Calculated properties

With r2SCAN meta-GGA, we obtain for a two-dimensional structure of HfSn2Te3S2Se (biaxial strain ε∥ = +1%) a DOS within ~0.2 eV of EF of 0.204 states/eV per atom, an energy difference ΔE with respect to the unstrained lattice of 1.934 meV/atom and a mean normal membrane stress (tension positive) of 0.692 N/m.
With GW (G0W0@PBE), we obtain for GeSi3 [P3m1] (+2.4% biaxial strain in the (0001) plane, other dimensions held) a computed smallest direct gap of 0.804 eV.
With Stillinger-Weber (force field), we obtain for the mercury zinc sulfide Hg2ZnS3 [P3m1] a second-order elastic constant C44 of 23.45 GPa, a VRH Poisson's ratio of 0.349, an isotropic aggregate VP of 4.196 km s⁻¹, a transverse sound velocity vt of the polycrystalline aggregate of 2.018 km s⁻¹ and a Debye temperature derived from elastic moduli of 236.9 K.
Calculations on Bi4AsO4Br [C2/m] with SevenNet-l3i5 (machine-learned potential) yield a ΔEf of -0.90 eV atom⁻¹.
Calculations on ordered InSe0.5S0.5 [P-6m2] (P-6m2-type order, 0% pairs of dissimilar atoms) with PET-OMat-S+D3(BJ) (machine-learned potential) yield an average volume per atom of 27.7 A^3/atom.
With GGA-PBEsol, we obtain for W3MoO12 [Pmm2] a longest center-to-vertex distance in the O coordination polyhedron of 1.901 Å.
Calculations on SrCu2S2 [I4/mmm] with r2SCAN meta-GGA yield a me* of 0.34 m₀.
With GGA-PBEsol, we obtain for InB5N6 [Cm] a computed smallest direct gap of 0.783 eV.
Calculations on AgZnF3 [Pnma] with PBE0@PBE yield a computed smallest direct gap of 4.321 eV.
Calculations on In2GaPAs2 [P3m1] (+3% [0001] uniaxial strain) with GGA-PBE yield an average volume per atom of 27.3 A^3/atom.
With GGA-PBE, we obtain for the lutetium nickel germanide Lu4Ni7Ge6 [Im-3m] a unit-cell parameter a of 8.082 Å.
Calculations on a two-dimensional structure of palladium tantalum niobium sulfide PdTaNbS6 (uniaxially strained by +1.5% along a shortest lattice vector) with GGA-PBE yield a DOS within ~0.2 eV of EF of 0.134 states/eV per atom, an energy difference ΔE with respect to the unstrained lattice of 2.121 meV/atom and a 2D uniaxial stress σ (positive in tension) of 1.471 N/m.
Calculations on the aluminum lead tantalum oxide AlPb2TaO6 [Pmm2] with GGA-PBEsol (remark: without LO-TO splitting) yield an ω_max(Γ) of 731 1/cm.
Calculations on ordered In0.5GaAl0.5O3 [R3] (+1.5% (0001) biaxial strain) with MACE-MPA-0 (machine-learned potential) yield an energy difference ΔE with respect to the unstrained lattice of 5.863 meV/atom and a ⟨σ∥⟩ (tension positive) of 5.890 GPa.
With GGA-PBEsol, we obtain for Cu2NiSnS4 [Fmm2] an average volume per atom of 18.4 A^3/atom.
Calculations on the barium lead tin oxide Ba2PbSnO6 [P4/mmm] with SevenNet-l3i5 (machine-learned potential) yield a second-order elastic constant C44 of 67.29 GPa, a VRH Poisson's ratio of 0.247, an isotropic aggregate VP of 5.418 km s⁻¹, a transverse sound velocity vt of the polycrystalline aggregate of 3.139 km s⁻¹ and a Debye temperature derived from elastic moduli of 414.6 K.